Calculated properties

| Formula | System | Functional | Remark | Zr 3d5/2 relative binding energy (substrate line set to zero) [eV] |
|---|---|---|---|---|
| hydroxylated ($\bar{1}$11) surface of monoclinic ZrO$_2$ with 4.5 bridging OH groups per nm² | surface Zr atom (bonded to 6 O, and to Br of the adsorbate; 1.5 Å below the adsorbate-free surface's top heavy atom; one of 2 alike) beside intact adsorbed HfBr4, adsorbed at a surface density of 0.75 × 10¹⁴ per cm² | HSE06 ΔSCF on r2SCAN+rVV10 geometries | its lab check passed, but had no case like this; a bond of the surface opens; less sure for a transition metal in a compound | 0.12 |